Task: estimate the r²SCAN+SOC result for vanadium incorporated on the hafnium sublattice in Al2HfTi3 in P-3m1, no. 164 (1 out of 6) (remark: doubtful: it includes the strain energy of another functional's geometry).
Answer: substitution energy 0.57 eV

Q: What does DFT-r2SCAN give for arsenic incorporated on the tellurium sublattice (next to 1 Au and 2 Sb) in AuBaSbTe3 in P21/m, no. 11 (1 out of 12) (remark: doubtful: the cells may differ in a second way, such as a distortion that only some of them made, so their differences needn't come from the stated change)?
A: The c-axis lattice parameter is 10.12 Å and the change in cell volume per atom is 1.460 %.

Q: What does DFT-r2SCAN give for Ge3S2Sn3Te4 in Cm, no. 8?
A: The computed ε(lowest unoccupied) − ε(highest occupied) is 0.020 eV.

Task: estimate the DFT-r2SCAN result for gallium incorporated on the hafnium sublattice in hafnium diboride in P-3m1, no. 164 (1 out of 18) (remark: doubtful: the k-mesh, or the interpolation on it, may be too coarse).
Answer: D(E) averaged from about 0.4 eV below to about 0.4 eV above EF 0.080 states/eV per atom

Q: What does DFT-r2SCAN give for a neutral zirconium vacancy defect in Hf3ScZr2 in P-62m, no. 189 (48 atoms/cell)?
A: The mean outward displacement of first-shell atoms from the defect site is -0.012 Å and the maximum atomic displacement in the host lattice is 0.059 Å.

Q: What does BEEF-vdW give for manganese incorporated on the iron sublattice in L12-ordered Fe3Pt (1 out of 24)?
A: The D(E) averaged from about 0.4 eV below to about 0.4 eV above EF is 1.127 states/eV per atom, the spin polarization P close to the Fermi level is -40.65 %, the total spin magnetic moment of the cell is 66.69 Bohr magnetons and the highest spin magnetic moment among all atomic sites is 3.146 Bohr magnetons.

Task: estimate the DFT-HSE06 result for Pb2SnSeTe2 in P1.
Answer: computed maximum gap around the Fermi energy 0.542 eV and computed ε(lowest unoccupied) − ε(highest occupied) 0.542 eV

Q: What does DFT-r2SCAN give for AsCa4ClS2 in I4/mmm, no. 139?
A: The computed maximum gap around the Fermi energy is 1.732 eV and the computed ε(lowest unoccupied) − ε(highest occupied) is 1.732 eV.

Task: estimate the DFT-r2SCAN result for the neutral oxygen self-interstitial in MgMoO6Sc2 in R3, no. 146 (40 atoms/cell).
Answer: maximum atomic displacement in the host lattice 0.399 Å

Task: estimate the MACE-MPA-0 (machine-learned potential) result for Mo2Ru3Ni in P-6m2.
Answer: lowest zone-center optical phonon frequency (negative if imaginary) 63.72 1/cm

Q: What does r²SCAN+rVV10 give for AgFe2S3 in Cmce, no. 64?
A: The E_f is -0.22 eV/atom.

Q: What does rVV10 give for Ag2AuSe4Si in I-42m, no. 121?
A: The D(E) averaged from about 0.4 eV below to about 0.4 eV above EF is 0.472 states/eV per atom.